formula & case & method & remark & quadrupole coupling C_Q of ⁷¹Ga [MHz] & field-gradient asymmetry η \\
\hline
a-InGaZnO4 cooled at a rate of 270 × 10¹² K/s & Ga atom (with a share of the trapped electrons; neighbours O at 1.82, 1.90 and 1.93 Å; nearest metal In at 2.72 Å; 1.63 Å from the defect) at an O vacancy (charge 0; the missing O was bonded to 2 In and 1 Ga; nearest metals Ga at 1.6 Å, In at 1.7 Å, In at 2.5 Å, In at 3.5 Å and In at 3.5 Å) & HSE06 on r²SCAN geometries & such values missed their lab check; a learned potential made the glass & 22.3 & 0.70 \\